Calculations on Na_Hf in HfSiO4 (I41/amd) (on 1 of 6 sublattice sites) with DFT-PBEsol yield a substitutional energy of 13.33 eV.
Calculations on SrPtPoO6 (P312) with PET-MAD-S 1.6 (machine-learned potential) yield a modulus of rigidity (Hill average) of 42.54 GPa, a VRH Young's modulus of 111.4 GPa, an elastic stiffness c11 of 204.1 GPa, an elastic stiffness c12 of 109.8 GPa, an elastic stiffness c13 of 58.78 GPa and an elastic stiffness c33 of 100.3 GPa.
With TASK, we obtain for a thin film exposing the (11-20) face of MgHfAs2 (film thickness ~8 Å, plane indexed on the ordered lattice) an ionization energy of 4.34 eV.
Calculations on the (10-10) surface of Ta2Co3Si (P63/mmc) (12.5 Å film) with r2SCAN+rVV10 yield a calculated VBM–CBM gap of 0.00 eV.
With PET-OMat-S (machine-learned potential), we obtain for Ir3Co4 (001) (I4/mmm) (film 12.2 angstroms in thickness) a surface energy per unit area of 2.64 J m-2.
Calculations on neutral V_Sb in Bi2Sb2Se3Te3 (C2/m) (30-site supercell) with r2SCAN+D3(BJ) (remark: doubtful: the moment doesn't fit the electron count, so bands are partly filled on this k-mesh) yield a calculated largest gap near E_F of 0.412 eV and a calculated gap between the highest occupied and lowest unoccupied levels of 0.000 eV.
With HSE12s, we obtain for neutral Ag_i in Ag2CuAl9 (P-3) (36-site supercell) a near-Fermi-level density of states (DOS, window half-width ≈ 0.4 eV) of 0.293 states/eV per atom.
With DFT-r2SCAN, we obtain for Cu3AgCd2I8 (C2) a m_h* (harmonic average over directions) of 0.739 m₀ and an Ag2CdI4–Cu2CdI4 mixing energy (I-42m endmembers as reference) of 2.260 meV/atom.
With DFT-HSE06, we obtain for Se_O (site 1 of 2) in Rh2O3(II)-type Al2O3 (on 1 of 24 sublattice sites) a calculated largest gap near E_F of 5.172 eV and a calculated gap between the highest occupied and lowest unoccupied levels of 5.172 eV. Experiment gives undoped Al2O3 (hR10, R-3c) a band gap of 8.7 eV (ceramic, >99% purity).
With DFT-HSE06, we obtain for YMo2W2Cu3O12 (C2/m) a calculated VBM–CBM gap of 0.00 eV.
Calculations on Cu (10-11) (R-3m) (film 10.8 angstroms in thickness) with HSEsol (remark: doubtful: it includes the strain energy of another functional's geometry) yield a surface energy per unit area of 1.61 J m-2. As measured, Cu (Fm-3m) has a mean surface energy of 1.725 J/m².
With DFT-r2SCAN, we obtain for K_Sr in SrZn5 (P6/mmm) (on 1 of 6 sublattice sites) a substitutional energy of 1.63 eV.
With DFT-PBEsol, we obtain for TiRuFeGe (F-43m) a lowest q = 0 optical phonon frequency ν_opt (minus sign if imaginary) of 225.1 cm⁻¹.
With MACE-MPA-0 (machine-learned potential), we obtain for LaPd4Sn2 (P42/mnm) (remark: without LO-TO splitting) an ω_max(Γ) of 190 cm⁻¹.
With DFT-HSE06, we obtain for neutral V_Rh (next to 6 Rh and 6 Ru) in Ru4Rh5 (I4/mmm) (27-site supercell) a near-Fermi-level density of states (DOS, window half-width ≈ 0.4 eV) of 0.779 states/eV per atom.
With HISS, we obtain for the (0001) surface of TiCu3 (P63/mmc) (8.3 Å film) a near-Fermi-level density of states (DOS, window half-width ≈ 0.2 eV) of 0.641 states/eV per atom.
With DFT-r2SCAN, we obtain for Sr2CoReO6 (010) (P21/c) (film 5.5 angstroms in thickness) (remark: not the ground state) an E_vac − E_CBM of 3.89 eV.
Calculations on Ba2CaS3 (100) (Immm) (film 8.6 angstroms in thickness) with sX-LDA yield an ionization energy of 4.56 eV.
With DFT-r2SCAN, we obtain for Ga_Al (next to 8 Ni) in Ni3CuAl4 (Pmmm) (on 1 of 16 sublattice sites) a near-Fermi-level density of states (DOS, window half-width ≈ 0.4 eV) of 0.328 states/eV per atom.
Calculations on La_W in ZnWO4 (P2/c) (on 1 of 4 sublattice sites) with DFT-PBEsol yield a total spin magnetic moment of the cell of 3 μ_B and a max. atomic spin moment m_s of 0.657 μ_B.
With WC, we obtain for neutral V_P (site 2 of 8) in GaAl7P8 (P3m1) (48-site supercell) (remark: doubtful: the moment doesn't fit the electron count, so bands are partly filled on this k-mesh) a total spin magnetic moment of the cell of 0.875 μ_B and a max. atomic spin moment m_s of 0.069 μ_B.
Calculations on Sr12SiGe3O4 (Pm) with MACE-MPA-0 (machine-learned potential) yield a modulus of rigidity (Hill average) of 32.74 GPa, a VRH Young's modulus of 80.02 GPa, a highest phonon frequency at q = 0 for the cell used in the calculation of 316.9 cm⁻¹, a Sr3SiO–Sr3GeO mixing energy (Pnma endmembers as reference) of -1.683 meV/atom, a Poisson's ratio (Voigt–Reuss–Hill average) of 0.222 and a polycrystalline longitudinal sound velocity of 4.574 km/s.
With DFT-HSE06, we obtain for a thin film exposing the (100) face of Ca2CuFeO3S (≈8 Å thick, Fe → Mn substitution at the outermost Fe sites) an ionization energy of 4.07 eV.
With r2SCAN+D3(BJ), we obtain for a sheet of GeSSe (P21/c) (1 layer) a calculated min. direct gap of 2.519 eV.